Computed values

hcp cobalt [P6_3/mmc, No. 194], j: 1.25, double counting: fixed, kelvin: 600
functional: r2SCAN+DMFT at 600 K with J = 1.25 eV and a fixed double counting
magnetic-ion PDOS normalized to the total DOS at the poorer DMFT gap edge (0 when the gap is absent or determined by a wide band): 0.00 %

pseudobrookite-type trititanium pentoxide, double counting: following, kelvin: 600
functional: r2SCAN+DMFT at 600 K
magnetic-ion PDOS normalized to the total DOS at the poorer DMFT gap edge (0 when the gap is absent or determined by a wide band): 0.00 %

Ta-Fe compound TaFe2 [P6_3/mmc, No. 194], double counting: fixed, kelvin: 600
functional: r2SCAN+DMFT at 600 K with a fixed double counting
magnetic-ion PDOS normalized to the total DOS at the poorer DMFT gap edge (0 when the gap is absent or determined by a wide band): 0.00 %

Co24Pt5 [I-43m], double counting: fixed, kelvin: 600
functional: r2SCAN+DMFT at 600 K with a fixed double counting
magnetic-ion PDOS normalized to the total DOS at the poorer DMFT gap edge (0 when the gap is absent or determined by a wide band): 0.00 %

calcite-type VBO3 [R-3c], double counting: following, kelvin: 600
functional: r2SCAN+DMFT at 600 K
magnetic-ion PDOS normalized to the total DOS at the poorer DMFT gap edge (0 when the gap is absent or determined by a wide band): 91 %

yttrium cobalt boride YCo4B [P6/mmm, No. 191], double counting: fixed, kelvin: 600
functional: r2SCAN+DMFT at 600 K with a fixed double counting
magnetic-ion PDOS normalized to the total DOS at the poorer DMFT gap edge (0 when the gap is absent or determined by a wide band): 0.00 %

tantalum iron arsenide TaFeAs [Pnma, No. 62], double counting: fixed, kelvin: 600
functional: r2SCAN+DMFT at 600 K with a fixed double counting
magnetic-ion PDOS normalized to the total DOS at the poorer DMFT gap edge (0 when the gap is absent or determined by a wide band): 0.00 %

erbium vanadium oxide ErVO3 [Pnma, No. 62], double counting: following, kelvin: 600
functional: r2SCAN+DMFT at 600 K
remark: 4f levels left out
magnetic-ion PDOS normalized to the total DOS at the poorer DMFT gap edge (0 when the gap is absent or determined by a wide band): 83 %

Heusler Co2FeGe [Fm-3m, No. 225], double counting: fixed, kelvin: 600
functional: r2SCAN+DMFT at 600 K with a fixed double counting
magnetic-ion PDOS normalized to the total DOS at the poorer DMFT gap edge (0 when the gap is absent or determined by a wide band): 0.00 %

cobalt manganese germanide Co2MnGe [Fm-3m, No. 225], double counting: fixed, kelvin: 600
functional: r2SCAN+DMFT at 600 K with a fixed double counting
magnetic-ion PDOS normalized to the total DOS at the poorer DMFT gap edge (0 when the gap is absent or determined by a wide band): 0.00 %

silver tantalum fluoride AgTa2F12 [P-1, No. 2], double counting: following, kelvin: 600
functional: r2SCAN+DMFT at 600 K
magnetic-ion PDOS normalized to the total DOS at the poorer DMFT gap edge (0 when the gap is absent or determined by a wide band): 73 %

MnRuAs [P-62m], double counting: fixed, kelvin: 600
functional: r2SCAN+DMFT at 600 K with a fixed double counting
magnetic-ion PDOS normalized to the total DOS at the poorer DMFT gap edge (0 when the gap is absent or determined by a wide band): 0.00 %